{"formula": "Ag₂GeO₂F₂", "sg": "C2/m", "xc": "r2SCAN shifted to the HSE06 gap", "index of refraction at 589 nm approximately perpendicular to the bc-plane": 2.01, "refractive index n along [010] at λ = 589 nm": 2.03, "n(589 nm) at 8° from c": 2.06}